r²SCAN with HSE06 band edges gives interstitial H in zinc-blende ZnS in F-43m a ZPL (h⁺ capture at q = -1) of 1.72 eV, a relaxation energy E_rel (hole capture, initial charge -1) of 0.73 eV, a mean phonon energy of the q → q + 1 hole-capture transition with q = -1 of 20 meV, a lower bound on the HR factor for hole capture at charge -1 of 35.6, a ΔEb (classical, nonradiative hole capture, q = -1) of 0.34 eV and a PL band width W(300 K) for hole capture by the -1 state of 0.47 eV.
r²SCAN on r²SCAN+rVV10 geometries gives a surface Hf atom (bonded to 3 O and 3 F, and to Br of the adsorbate; 2.7 Å below the adsorbate-free surface's top heavy atom) beside intact adsorbed HBr on F/a-HfO₂ at 6.7 F atoms nm⁻² (coverage = 0.84/nm2) (remark: one small patch, and a learned potential made the glass; the surface is metastable, as it has a lower form; at best metastable, as a reacted form is lower; a bond of the surface opens) an atoms-in-molecules (AIM) charge on Hf in the ground state of 2.65 e and a final-state partial charge on Hf from Bader analysis, including the charge of the core hole of 2.79 e.
r²SCAN with half a core hole gives the mean spectrum of 8 random O atoms in amorphous oxide with a metal composition of In:Ga:Zn = 1:1:2 (non-defective cell, melt-quench realization 5, spectrum broadened by 1 eV, photon energies calibrated using the experimental ZnO peak) (remark: such values missed their lab check; a learned potential made the glass) a X-ray absorption onset E_onset at the O K edge (0.25 Mb criterion) of 532.20 eV, an intensity-weighted mean energy of the O K-edge absorption (528–548 eV) of 538.83 eV and a photon energy at the only peak of the oxygen K-edge X-ray absorption spectrum of 537.3 eV.
HSE06 gives the N-for-O substitution in amorphous Ga-Zn oxide with 5 Ga to every 1 Zn (mean across sites) (remark: a learned potential made the glass; not checked against measurements, and a related check on crystals missed; a single hole may be bound too weakly) an effective correlation energy U of 0.02 eV.